formula  case  functional  remark  onset temperature of the ALD window in a scan from 50 to 400 °C [°C]
thermal ALD of Ir on Ir(111) using sequential pulses of CpIr(C2H4)2, HI and H2  doses: 10 Pa for 2 s then 100 Pa for 10 s then 100 Pa for 10 s, with 5 s purges  a mean-field microkinetic model on r2SCAN+rVV10//rev-vdW-DF2 (worse than guessing on published processes)  this model missed its lab check; the model has no sink for the precursor's carbon, so any that stays limits growth  200
thermal ALD of Rh on Rh(100) from Rh(CH2CHCH2)3, then O2  doses: 10 Pa for 2 s then 100 Pa for 10 s, with 5 s purges  a mean-field microkinetic model on RPBE//rev-vdW-DF2 (worse than guessing on published processes)  this model missed its lab check; the precursor already loosens a ligand as it lands; the model has no sink for the precursor's carbon, so any that stays limits growth; saturation is unsure, as dense layers rebuild the surface  100